First-principles data

bixbyite indium oxide [Ia3̄], Ru replacing In, charge +1, spin 1, on the In site with 6 O at a mean 2.18 Å, about Ci symmetry, nucleus: In with 6 O at 2.11 to 2.22 Å, 3.83 Å from the atom with the most spin, mean of 2 alike; hybrid DFT (HSE06); quadrupole coupling eQVzz/h of ¹¹⁵In: -141 MHz; field-gradient asymmetry η: 0.32; net spin on the atom (in its Voronoi cell): 0.003 electrons; net s spin on the atom (in its PAW sphere): 0.001 electrons; net p spin on the atom (in its PAW sphere): 0.001 electrons; net d spin on the atom (in its PAW sphere): 0.001 electrons